Compound & Space group & System & Theory & Result \\
\hline
Al1 Cu1 S4 Zn2 & I$\bar{4}$2m & - & r2SCAN & formation energy per atom -1.0 eV/atom \\
In3 S6 Sc1 & R3 & - & r2SCAN & largest principal value of the r2SCAN BTE lattice thermal conductivity tensor at 300 K 3.11 W m-1 K-1 \\
IrCu2Ga7 & P4/mnc & (101) surface & r2SCAN & γ$_{surf}$ 1.0 J/m² \\
Ga1 Ge5 Ni1 Sc2 & Amm2 & - & r2SCAN & crystal density 6.11 g/cm³; formation energy with respect to competing phases 60 meV atom⁻¹; cohesive energy of the solid 4.33 eV/atom; DOS at E$_F$ 0.36 per eV per atom \\
B2 Ca3 Pt7 & R$\bar{3}$m & - & anisotropic Eliashberg theory in PBEsol, with spin-orbit coupling & anisotropic Eliashberg T$_c$ with SOC 0.0 K \\
CdSc$_2$S$_4$ thiospinel & - & - & Boltzmann equation in r²SCAN & relative coherence contribution to the lattice thermal conductivity at 300 K (BTE, r2SCAN) 5.11 %; r2SCAN Boltzmann-transport lattice thermal conductivity anisotropy (highest/lowest direction) at 300 K 1.00; lattice thermal conductivity along the least conductive direction at 300 K (BTE, r2SCAN) 6.74 W m-1 K-1; average phonon broadening relative to mode frequency at 300 K from the BTE with the r2SCAN functional 1.52 %; average lattice thermal conductivity at 300 K (r2SCAN) 6.7 W m-1 K-1 \\
Pb7 Sn1 Te8 & Fm$\bar{3}$m & (110) surface & r²SCAN+rVV10 & γ$_{surf}$ 0.4 J/m² \\
Th5Ge4Se & Immm & (105) surface & r2SCAN & vacuum work function 3.4 eV \\
Zn3GaAlO6 & R3m & temperature: 300 & Boltzmann equation in PET-MAD, on a structure that the potential relaxed and DFT didn't & κ$_C$/(κ$_P$ + κ$_C$) at 300 K (phonon BTE, ML potential) 2.64 %; proportion of heat-carrying phonon scattering due to 4-phonon interactions at 300 K (Peierls-Boltzmann equation, machine-learning force field) 7.7 %; mean free path above which phonons carry half of the heat at 300 K (Boltzmann transport, machine-learned potential) 32.7 nm; κ$_{ph}$(300 K) along a from Boltzmann transport with a machine-learned force field 15.67 W m-1 K-1; MLIP-BTE κ$_l$ ∥ b at 300 K 15.67 W m-1 K-1; κ$_L$ along c at 300 K (MLIP-BTE) 9.80 W m-1 K-1 \\
Ge1 O5 Y2 & C2/c & - & r2SCAN & calculated bandgap energy 4.8 eV \\
inverse spinel NiFe$_2$O$_4$ & Imma & (110) surface & r²SCAN+U & E$_{vac}$ − E$_{VBM}$ 5.6 eV \\
Be1 Te4 Zn3 & P$\bar{4}$3m & - & r²SCAN+rVV10 & volume 27 Å3/atom \\